Simulation summary

We ran TASK on a Si vacancy with added H near the interface of amorphous SiO2 on amorphous InGaZnO4 (1.8 Å into the amorphous SiO2 from interface 1) (remark: one site in one model; one charge is only metastable; includes a wider rearrangement of the stack; the same calculation in HSE06 missed its lab check) and found that its (+1/0) charge transition level above the VBM of amorphous InGaZnO4 is 2.59 eV.